Calculated properties

Crystal  Symmetry  Case  Method  Result
Nb4C3N  #123  -  DFT-PBEsol  single-crystal elastic constant C33 686.3 GPa; single-crystal elastic constant C44 157.4 GPa; Hill-averaged Poisson ratio 0.246; aggregate compressional wave velocity VP 8.549 km s⁻¹; polycrystalline transverse sound velocity 4.963 km s⁻¹; θD from elastic constants 739.8 K
NaBaAgSnTeS3  P1  -  DFT (r2SCAN)  average electron effective mass 0.33 m0
NbCuAg  #194  -  WC  density of electronic states g(E) within roughly 0.4 eV on either side of the Fermi level 0.382 states/eV per atom
CdZnSeTe  Pmm2  +3% biaxial strain in the (001) plane  SOGGA  mean atomic volume 28.2 Å^3/atom
BaGaAlTe4  #125  -  DFT-PBEsol  mean atomic volume 33.7 Å^3/atom
K2CuF2Br2  #12  -  BEEF-vdW  mean atomic volume 24.6 Å^3/atom
SrCa2Bi2  #164  -  DFT (LDA)  formation energy -0.96 eV atom⁻¹
Nb4CN  #164  -  DFT-PBEsol  single-crystal elastic constant C33 428.3 GPa; single-crystal elastic constant C44 92.90 GPa; isotropically averaged Drude plasma energy 4.648 eV; basal-plane Drude plasma energy ħω_p 4.518 eV; bare c-axis plasma frequency ωp,c 4.897 eV; ρ × λ (directional average) 11.98 10⁻¹⁶ Ω m²
Li2PbGeCl6  #146  -  MACE-MPA-0 (machine-learned potential)  mean atomic volume 25.4 Å^3/atom
zinc blende CdTe  -  -1.6% uniaxial strain parallel to [110]  DFT-PBEsol  lowest zone-centre optic mode frequency (negative when imaginary) 142.4 cm⁻¹
TaCoIr2  #119  -  HSE12s  mean atomic volume 13.9 Å^3/atom
K2HfCl4Br2  I4/m  -  DFT-PBEsol  low-frequency dielectric constant 7.7